substrate-free HfO₂ film with a thickness of 6 cation layers, cut parallel to the (001) plane of the polar Pca21 crystal, polar c axis, 1 × 2 in-plane cell, 2 OH⁻/H⁺ pairs (OH⁻ added to the positive face, H⁺ to the negative face), Nb_Hf and N_O co-doping at 1 and 1 per 52 Å² cell, dopants at the negative face in its outermost cation layer by PBEsol on r2SCAN+rVV10 geometries (remark: not checked against measurements; sensitive to the arrangement of H) → doping-induced change in the vacuum level difference (positive polar surface minus negative polar surface) -1.08 eV
gaseous GaPhCl2, name: dichloro(phenyl)gallium by binary-encounter-Bethe (BEB) theory on G0W0 levels//ωB97X-D3(BJ) (remark: not checked against measurements) → σ_ion (total, electron impact, 10 eV) 0.0758 Å², σ_ion (total, electron impact, 12 eV) 0.844 Å², σ_ion (total, electron impact, 15 eV) 3.61 Å², σ_ion (total, electron impact, 20 eV) 8.82 Å², σ_ion (total, electron impact, 30 eV) 16.0 Å², σ_ion (total, electron impact, 50 eV) 21.7 Å²